Calculations on Ti3Te2Se2 (space group C2/m) with DFT (r2SCAN) yield an elastic constant (C44) of 41.9 GPa, an elastic constant (C55) of 31.7 GPa, an elastic constant (C66) of 52.8 GPa, an elastic constant (C15) of -13.9 GPa, an elastic constant (C25) of -0.9 GPa and an elastic constant (C35) of 1.5 GPa.

Calculations on CeScB₂O₆ (space group R3̄) with r2SCAN+U yield a site moments (Ce) of 0.96 μB.